BN (space group F-43m), Be on B's site next to a vacancy of B, in its lowest form at each charge / r²SCAN (remark: the pair may not be bound; not checked against measurements) / lowest principal value of the elastic dipole (positive if it expands the crystal) (charge -1, Fermi level at the valence band top): 7.5 eV / middle principal value of the elastic dipole (positive if it expands the crystal) (charge -1, Fermi level at the valence band top): 10.9 eV / highest principal value of the elastic dipole (positive if it expands the crystal) (charge -1, Fermi level at the valence band top): 11.7 eV
amorphous SiO2 slab bearing 4.1 OH per square nanometer of surface, band of the bend of CH bonded to two C and Ru (mixed with the C-C stretch of CH bonded to two C and Ru; the highest in wavenumber of 4 such; 2 modes per cell) at the reacting site before the step O-H* + O-Ru(C5H5)* → (O)2Ru* + CpH (earlier: RuCp2 binds at O-H and loses Cp as CpH), computational cell 1.5 nm² in area / r²SCAN+rVV10 (remark: such values missed their lab check in r2SCAN+rVV10; one small patch, and a learned potential made the glass) / harmonic wavenumber of the band's lowest mode: 1414 cm-1 / harmonic wavenumber of the band's highest mode: 1429 cm-1
MoP (space group No. 187), point defect Rh_P / RPBE on r²SCAN geometries (remark: not checked against measurements) / solution energy (against bulk Rh and bulk P): 3.29 eV
free-standing Hf0.5Zr0.5O2 slab (parent phase: polar orthorhombic Pca21, orientation: (011), cation layers: 8), P ∥ c, alternating Hf/Zr planes, 1×2 cell, 3 OH⁻ (+ face) and 3 H⁺ (− face) adsorbed per 75 Å² / r²SCAN on r²SCAN+rVV10 geometries (remark: not checked against measurements; includes the effect of the field from its faces' net charge; it may have no barrier to the lower form; only metastable) / excess energy per surface area (mean of both faces, relative to the crystal and free H2O at 0 K): 0.987 J/m² / energy relative to the bulk monoclinic (P21/c) phase and free H2O at 0 K: 343.4 meV per cation
the reactant complex of the gas-phase reaction Hf(MeCp)2(CH3)2 + HOSiH2OSiH2OH → Hf(OSiH2OSiH2OH)(MeCp)2(CH3) + CH4, singlet; path: direct proton transfer from the second OH; second reactant: a molecular model of a pair of neighbouring silanols; surface modeled: silica / PBE0-D3(BJ)//ωB97X-D3(BJ) (remark: not checked against measurements) / enthalpy at 298 K relative to the separated reactants: -33.9 kJ/mol
amorphous indium zinc oxide with an atomic In:Zn ratio of 2:1, O atom (neighbours Zn at 1.92 Å (which has 4 O), In at 2.07 Å (6 O), In at 2.09 Å (5 O)), no defects, quench #4 / HSE06 ΔSCF on r²SCAN geometries (remark: not checked against measurements; a learned potential made the glass) / core-level O 1s binding-energy shift (relative to its element's mean in the defect-free film): -0.60 eV
amorphous indium zinc oxide with an atomic In:Zn ratio of 1:1, Zn atom (bonded to 4 O; 3.99 Å from the defect) at interstitial H (charge -1; as H on metal; nearest metals Zn at 1.6 Å, Zn at 1.6 Å, In at 2.9 Å, In at 2.9 Å and In at 3.2 Å) / LAK on r²SCAN geometries (remark: such values missed their lab check; a learned potential made the glass; usually not the lowest form at this charge; includes a lasting rearrangement of the glass) / quadrupole coupling C_Q of ⁶⁷Zn: 24.9 MHz
monoclinic Ga2O3, V_O-Al_Ga complex, 6 O around the Ga site (mean 2.00 Å) and 4 Ga around the O site (mean 2.01 Å), M = 0 μ_B for charge +2, 1 μ_B for charge +1, charge +1 in its metastable form / DD-r²SCAN (remark: one charge is never the lowest (negative U); it has rearranged away from the named sites; the pair isn't bound at some charges; the host also self-traps holes; such values missed their lab check) / vertical emission energy if radiative (hole capture at charge +1): 3.45 eV
amorphous In-Ga-Zn-O (In:Ga:Zn = 5:1:6), Zn atom (bonded to 5 O; to 4 O without the defect; 2.68 Å from the defect) at interstitial H (charge -1; as a hydroxyl; nearest metals In at 2.7 Å, Zn at 2.7 Å, Ga at 2.8 Å, Zn at 2.8 Å and Zn at 3.3 Å) / HSE06 on r²SCAN geometries (remark: such values missed their lab check; a learned potential made the glass; it may ionize in a larger cell; metals trap two of the electrons, and in HSE06 such forms are almost never as stable as charge +1) / quadrupole coupling C_Q of ⁶⁷Zn: -14.8 MHz
zinc-blende GaAs (space group F-43m), C on As's site next to Te on As's site, charge 0, atom: C with 4 Ga at 2.02 to 2.05 Å, part of the defect / r²SCAN / Bader charge of C (ground state): -1.24 e
fluorinated m-HfO2(001) (7.6 bridging F nm⁻²), further modified with 0.9 nm⁻² of O each replaced by 2 F, recoil ejection of HfF from the surface, Hf at z_top − 2.23 Å (z_top = highest atom), HfF kicked as one unit along the outward normal with its shared ligands, bonded to the surface via 5 Hf-O, 1 Hf-F and 1 F-Hf, A = 1.06 nm², T = 0 K, 27.05 eV recoil, single trajectory / r²SCAN molecular dynamics / gain in potential energy (at 10.11 fs): 2.25 eV / gain in potential energy (at 21.42 fs): 4.66 eV / gain in potential energy (at 33.62 fs): 6.39 eV / gain in potential energy (at 45.36 fs): 7.88 eV / gain in potential energy (at 58.73 fs): 8.99 eV / gain in potential energy (at 72.89 fs): 9.93 eV
interstitial H in amorphous In2O3 (in cells of 150 atoms), Fermi level at the conduction band minimum (CBM), statistics over 18 possible electron trap sites / HISS (remark: a learned potential made the glass; not checked against measurements) / share of sites whose stable charge is +1: 100 %